Relaxed structures from a DFT study of the reaction H2* → 2 H* on Ni/Si-terminated NiSi(111) precovered with 6.9 Cl per nm²

They can include metastable forms and reference structures, such as a clean host or a free molecule. Learned potentials proposed many of the starting structures, and made any amorphous part.

A slab (Cl8Ni42Si48), relaxed in rev-vdW-DF2 with the first 51 atoms held:
98
Lattice="12.2077 0 0 -3.6401 9.4845 0 0 0 25" pbc="T T F"
Si 10.925 0.632 6
Si 5.643 3.794 6
Si 0.36 6.955 6
Ni 10.224 2.833 6.214
Ni 4.942 5.995 6.214
Ni -0.341 9.156 6.214
Si 5.426 0.475 6.349
Si 0.144 3.637 6.349
Si 7.069 6.798 6.349
Si 1.746 1.488 6.425
Si 8.671 4.65 6.425
Si 3.389 7.811 6.425
Ni 3.874 2.291 6.56
Ni -1.409 5.453 6.56
Ni 5.516 8.614 6.56
Si 8.455 1.331 6.774
Si 3.172 4.492 6.774
Si -2.11 7.654 6.774
Ni 6.365 2.25 7.511
Ni 1.083 5.412 7.511
Ni 8.008 8.573 7.511
Ni -0.119 1.743 7.78
Ni 6.806 4.905 7.78
Ni 1.523 8.066 7.78
Si 9.998 2.662 8.517
Si 4.716 5.824 8.517
Si -0.567 8.985 8.517
Ni 2.372 1.702 8.731
Ni 9.297 4.863 8.731
Ni 4.015 8.025 8.731
Si 6.102 0.357 8.942
Si 4.499 2.505 8.866
Si 0.82 3.518 8.942
Si -0.783 5.667 8.866
Si 7.745 6.68 8.942
Si 6.142 8.828 8.866
Ni 8.229 1.16 9.077
Ni 2.947 4.321 9.077
Ni -2.336 7.483 9.077
Si 0.603 0.2 9.291
Si 7.528 3.361 9.291
Si 2.246 6.522 9.291
Ni 10.721 1.119 10.028
Ni 5.438 4.28 10.028
Ni 0.156 7.441 10.028
Ni 4.236 0.612 10.296
Ni -1.046 3.773 10.296
Ni 5.879 6.934 10.296
Si 2.147 1.531 11.033
Si 9.072 4.692 11.033
Si 3.789 7.854 11.033
Ni 6.724 0.607 11.228
Ni 8.367 6.907 11.187
Ni 1.421 3.751 11.271
Si 8.861 1.379 11.42
Si 5.153 2.406 11.401
Si 3.567 4.552 11.417
Si -0.125 5.56 11.397
Si -1.708 7.689 11.419
Ni 0.395 0 11.538
Si 6.803 8.717 11.457
Ni 7.315 3.211 11.583
Ni 2.037 6.371 11.572
Si -0.329 2.212 11.777
Si 6.61 5.41 11.764
Si 1.342 8.569 11.764
Ni -0.842 9.416 12.725
Ni 3.299 2.629 12.831
Ni 9.693 3.111 12.753
Ni -1.996 5.787 12.833
Ni 4.415 6.269 12.782
Ni 4.936 8.949 12.863
Si 8.211 6.69 13.532
Si 6.573 0.341 13.569
Ni 5.732 2.493 13.582
Si 1.272 3.407 13.635
Ni 0.488 5.627 13.558
Ni 7.425 8.88 13.64
Si 0.906 0.291 13.871
Ni -0.562 1.935 13.949
Ni 6.441 5.049 13.906
Ni 1.159 8.217 13.92
Si 7.802 3.143 13.995
Si 2.532 6.343 14.012
Si -0.994 7.411 14.096
Si 9.507 1.095 14.202
Si 4.265 4.26 14.154
Si 4.163 0.984 14.274
Si -1.096 4.176 14.267
Si 5.862 7.318 14.281
Cl 7.595 4.296 15.857
Cl 2.259 7.438 15.908
Cl -1.612 7.541 16.104
Cl 3.817 4.332 16.212
Cl 3.813 1.01 16.315
Cl 9.04 1.17 16.26
Cl -1.217 4.13 16.339
Cl 5.698 7.321 16.346
